{"compound": "interstitial H in amorphous Sn-Zn oxide (Sn:Zn = 1:1)", "system": "mean over samples", "method": "DD-PBE0", "remark": "a learned potential made the glass; not checked against measurements; some of its traps are shallow in r2SCAN, and may ionise in a larger cell", "+1/-1 transition level depth below the conduction band edge, from the global-minimum site of each charge state [eV]": -0.24}
{"compound": "amorphous In-Ga-Zn-O (In:Ga:Zn = 2:1:3)", "system": "O atom (neighbours Ga at 1.88 Å (which has 5 O), In at 2.19 Å (6 O), In at 2.22 Å (6 O), In at 2.29 Å (6 O)), defect-free, quenched sample 5, 1 eV broadening, energy scale calibrated to ZnO's measured peak", "method": "r2SCAN with a full core hole", "remark": "not checked against measurements; a learned potential made the glass", "X-ray absorption cross-section σ at O K-edge peak 1 of 2 [Mb]": 1.19, "O K-edge absorption cross section at the 2nd of 2 peaks [Mb]": 0.87}
{"compound": "vitreous Y₂O₃", "system": "reaction Y-O + NH3 → Y-NH2 + H-O of one molecule with one Y-O bond, at one 2.44 Å bond picked as typical, with the attacked Y bonded to 6 O, and the leaving O to 4 Y at angles of 100°, 106° and 142° to the bond", "method": "r2SCAN+rVV10", "remark": "a learned potential made the glass; other bonds change too; counted from a lower form of the glass", "ZPE correction to the energy of the unreacted molecule next to the bond (relative to the free gas and bare glass) [eV]": 0.10}
{"compound": "Ge(100)-(2×1) slab with one OH at the same end of every dimer in a row and one H at the opposite end", "system": "surface O atom (bonded to Ge, and to Zr of the adsorbate; 0.1 Å above the adsorbate-free surface's top heavy atom) beside the adsorbed product of the step O-H* + ZrCl4 → O-ZrCl3* + HCl, coverage 0.78 per nm²", "method": "r2SCAN ΔSCF on r2SCAN+rVV10 geometries", "remark": "its lab check passed, but had no case like this; the product may have lower forms", "O 1s BE (vs. E_vac of the adsorbate-free surface, one-point calibration to experiment) [eV]": 535.16}
{"compound": "anatase TiO2", "space_group": "I41/amd", "system": "Ni on Ti's site, net spin 1 μB at charge +1 and 0 μB at charge 0", "method": "r²SCAN", "remark": "the same atoms are lower as another defect; from an extrapolated curve; such values missed their lab check", "Franck–Condon energy E_FC in final charge state +1, from the ground-state geometry of initial charge state 0 [eV]": 0.80, "Huang–Rhys factor on the q = +1 potential energy surface, starting from the q = 0 structure": 20}
{"compound": "amorphous In-Ga-Zn-O (In:Ga:Zn = 2:1:1)", "system": "O atom (bonded to 3 In and 1 Zn; 2.67 Å from the defect) at interstitial H (charge +1; as a hydroxyl; nearest metals Ga at 2.3 Å, In at 2.6 Å, In at 2.8 Å, Ga at 3.1 Å and In at 3.2 Å)", "method": "r²SCAN", "remark": "not checked against measurements; a learned potential made the glass; includes a lasting rearrangement of the glass; without the cell's charged background, about 0.2 eV higher per unit of positive charge; with the core hole its sign may differ", "initial-state O 1s core-level shift (CLS) from the mean O binding energy in the defect-free film [eV]": -0.32, "ΔE_B(O 1s, initial state) with respect to the same site in the defect-free cell [eV]": -0.02}
{"compound": "amorphous InGaZnO4 (cooled at 270 K/ps)", "system": "O atom (neighbours Ga at 1.98 Å (which has 5 O), In at 2.07 Å (4 O), In at 2.08 Å (5 O); 3.18 Å from the defect) at an O vacancy (charge +2; the missing O was bonded to 2 In, 1 Ga and 1 Zn; nearest metals In at 2.3 Å, Zn at 2.5 Å, In at 3.0 Å, Ga at 3.3 Å and Ga at 3.4 Å), 1 eV broadening, energy scale calibrated to ZnO's measured peak", "method": "LAK with a full core hole on r2SCAN geometries", "remark": "such values missed their lab check; a learned potential made the glass; includes a lasting rearrangement of the glass", "O K-edge XANES onset energy at σ = 0.25 Mb [eV]": 531.21, "normalized first moment of the O K-edge XAS spectrum over 528–548 eV [eV]": 538.46, "position of the 1st of 2 absorption peaks at the O K edge [eV]": 532.6, "O K-edge NEXAFS peak energy (2nd peak out of 2) [eV]": 539.7}
{"compound": "amorphous Ga-Zn oxide (Ga:Zn = 5:1)", "system": "O atom (neighbours Ga at 1.83 Å (which has 4 O), Ga at 1.92 Å (5 O), Ga at 2.05 Å (5 O)), defect-free, quenched sample 6, 1 eV broadening, energy scale calibrated to ZnO's measured peak", "method": "LAK with a full core hole on r2SCAN geometries", "remark": "such values missed their lab check; a learned potential made the glass", "O K-edge XANES onset energy at σ = 0.25 Mb [eV]": 532.72, "normalized first moment of the O K-edge XAS spectrum over 528–548 eV [eV]": 538.85, "position of the 1st of 3 absorption peaks at the O K edge [eV]": 534.4, "O K-edge NEXAFS peak energy (2nd peak out of 3) [eV]": 540.3, "energy of the 3rd of 3 peaks in the O K-edge XAS spectrum [eV]": 545.5}